Computed values

SiO$_2$(101) (α-cristobalite, 4.9 single silanols/nm²), band of the C-C stretch of CH3 bonded to C (one mode per cell) at the reacting site after the step O-MoCl4* + BEt3 → O-MoEtCl3* + BEt2Cl (earlier: MoCl5 binds at O-H and loses Cl as HCl), 1.6 nm² cell | r²SCAN+rVV10 (remark: the product may have lower forms) | bond length averaged over the stretching bonds: 1.524 Å | interatomic force constant along the bond axis, from the Cartesian Hessian: 16.9 eV/Å²
bare monoclinic HfO2(-111), band of the antisymmetric C-H stretch of CH3 bonded to Si (5 modes per cell) at the reacting site after the step SiMe3Cl → SiMe3* + Cl*, 1.3 nm² cell | rev-vdW-DF2 (remark: the product may have lower forms) | bond length averaged over the stretching bonds: 1.103 Å
clean 2×1-reconstructed Si(001) surface, band of the Ge-Si stretch of SiH3 bonded to Ge (one mode per cell) at the reacting site after the step SiH4(g) → SiH3* + H* (at neighbouring atoms of two dimers in one row (bare Si and bare Ge)), 2.4 nm² cell | PBEsol (remark: the product may have lower forms) | bond length averaged over the stretching bonds: 2.375 Å
amorphous InGaZnO$_4$ with a surface OH density of 6.9 nm⁻², band of the O-H stretch of hydrogen-bonded OH bonded to two Zn (one mode per cell) at the reacting site before the step O-H* + O-AlCl2* → (O)2AlCl* + HCl (earlier: AlCl3 monomer binds at O-H and loses Cl as HCl), 1.2 nm² cell | PBEsol (remark: one small patch, and a learned potential made the glass; other bonds also changed, which the equation doesn't show) | bond length averaged over the stretching bonds: 0.988 Å